With r2SCAN+rVV10, we obtain for orthorhombic HfWO5 (Pmc21) a theoretical minimum direct band gap of 1.260 eV.
Calculations on tetragonal AlPO4 (aluminum phosphate) (I-4) (ε_biax = +2% in the (001) plane, all other strains zero) with r2SCAN+D4 yield a theoretical minimum direct band gap of 6.365 eV.
With PBE, we obtain for tetragonal K2HgTiTe4 (I-42m) a theoretical minimum direct band gap of 1.244 eV.
With HSE06, we obtain for rhombohedral SnHgSTe (R3m) (remark: doubtful: the step to a band edge, which was taken from another method's bands, may not hold here) a theoretical minimum direct band gap of 0.744 eV.
Calculations on rhombohedral SnZnTeSe (R3m) with HSE06 yield a theoretical minimum direct band gap of 0.623 eV.
With LAK, we obtain for orthorhombic ordered InP0.375As0.625 (Amm2) (Amm2 configuration, 42% heteroatomic pairs) a theoretical minimum direct band gap of 0.875 eV.
Calculations on tetragonal Sc2AgCuCl8 (P-4) (biaxially strained by +3% in the (110) plane) with PBE yield a theoretical minimum direct band gap of 2.270 eV.
With HSE06@PBE, we obtain for tetragonal CdSnO2 (P4mm) (at 4.5 GPa) a theoretical minimum direct band gap of 1.376 eV.
With HSE06@PBE, we obtain for tetragonal Sr2H2ClBr (P4mm) (+0.8% strain applied along the [100] axis) a theoretical minimum direct band gap of 5.045 eV.
With PBEsol, we obtain for tetragonal ordered Hf0.5Ti0.5O2 (I-4m2) (biaxially strained by -3% in the (100) plane) a theoretical minimum direct band gap of 2.431 eV.
With HSE06, we obtain for a 2D form of GeI2 (germanium diiodide) a theoretical minimum direct band gap of 3.196 eV.
Calculations on rhombohedral GaB4N5 (R3m) (biaxially strained by +1% in the (10-10) plane) with r2SCAN+rVV10 yield a theoretical minimum direct band gap of 3.123 eV.